hexagonal zinc telluride (ZnTe) (#186), initial structure: P63mc, variant 2 by bond-order (force field) → energy relative to the P63mc (form 1) structure 0.040 meV/atom
4H-zinc(II) selenide (#186), initial structure: P63mc, variant 2 by DFT (LDA) (remark: doubtful: it includes the strain energy of another functional's geometry) → energy relative to the P63mc (form 1) structure 1.18 meV/atom